Simulation summary

With GFN1-xTB (tight binding), we obtain for Ge<sub>7</sub>Si (P-43m) (biaxial ε<sub>∥</sub> = +2%, (110) plane) (remark: without LO-TO splitting) a highest phonon wavenumber at q = 0 (without LO–TO splitting) of 295 cm-1.

Calculations on Co<sub>3</sub>Ge<sub>2</sub>Hf<sub>3</sub>Si (P-6) with GGA-PBEsol yield a total DOS at the Fermi energy of 0.723 states/eV per atom.

Calculations on CSi<sub>7</sub> (P3m1) (-0.8% axial strain in the [11-20] direction) with GGA-PBE yield a V/N of 17.8 Å³/atom.

With r²SCANh, we obtain for BInN<sub>4</sub>Sc<sub>2</sub> (Cm) (biaxial ε<sub>∥</sub> = -1.5%, (010) plane) a calculated band gap of 1.85 eV.